DFT results

polar orthorhombic (Pca21) ZrO2 with La on 3.12% of the cation sites, Sc on 3.12% of the cation sites and compensating vacancies on 1.56% of the O sites (stress-free, one quasi-random Zr30LaScO63 cell) was studied in r2SCAN+rVV10, where its mean Born effective charge of La equals 4.27 e, its mean Born effective charge of Zr equals 5.35 e, its mean Born effective charge of Sc equals 4.06 e and its mean Born effective charge of O equals -2.68 e. Within r2SCAN+rVV10, polar orthorhombic (Pca21) Hf0.25Zr0.75O2 with La on 6.25% of the cation sites and compensating vacancies on 1.56% of the O sites (stress-free, one quasi-random Zr23Hf7La2O63 cell) is found to have a mean Born effective charge of La of 4.31 e, a mean Born effective charge of Zr of 5.33 e, a mean Born effective charge of Hf of 5.23 e and a mean Born effective charge of O of -2.66 e.